Computed values

amorphous In-Zn oxide (In:Zn = 1:5), Zn atom (bonded to 3 O and 1 H; to 4 O without the defect; 1.72 Å from the defect) at an O vacancy holding one H (charge +1; as H on metal; the missing O was bonded to 4 Zn; nearest metals Zn at 1.9 Å, Zn at 2.0 Å, Zn at 2.0 Å, Zn at 2.8 Å and Zn at 3.1 Å) | r²SCAN (remark: such values missed their lab check; a learned potential made the glass) | quadrupole coupling C_Q of ⁶⁷Zn 14.0 MHz | field-gradient asymmetry η 0.75
SrCu2Ga (R-3m), (10-11) top surface, current in that plane and perpendicular to [-12-10], single crystal with fully diffuse surfaces | r2SCAN + a Boltzmann size-effect model (remark: not checked against measurements; its bulk resistivity comes from a calculation that missed its lab check) | thin-film resistivity at 295 K (5 nm thick) 138 μΩ cm | thin-film resistivity at 295 K (10 nm thick) 111 μΩ cm | thin-film resistivity at 295 K (20 nm thick) 94.4 μΩ cm
H-covered Si(001)-2×1 with unrebonded SB steps, reaction SiH3(g) + H* → SiH4(g) (abstraction by a radical) at a surface Si atom at a step's edge, 4.73 nm² cell | HSE06-D3(BJ)//r2SCAN+rVV10 with a CCSD(T) cluster correction (remark: r2SCAN+rVV10 missed its lab check on barriers; a barrierless path may exist) | transition-state energy (relative to the separated reactants) -0.11 eV | reverse barrier (from the adsorbed products) 0.73 eV
Au2Ga (Cmc21), r2SCAN structure, axes a < c < b | LAK + Boltzmann transport with a constant mean free path (remark: not checked against measurements) | transverse orbital magnetoresistance Δρ/ρ (averaged over three axes, with field times mean free path at 100 T nm) 4.0 % | transverse orbital magnetoresistance Δρ/ρ (averaged over three axes, with field times mean free path at 1000 T nm) 97 % | longitudinal orbital magnetoresistance Δρ/ρ (averaged over three axes, with field times mean free path at 100 T nm) 2.0 % | longitudinal orbital magnetoresistance Δρ/ρ (averaged over three axes, with field times mean free path at 1000 T nm) 34 %